Computed values

PBEsol gives Ba3In2O6 (space group I4/mmm) a mean electron effective mass of 0.31 electron masses.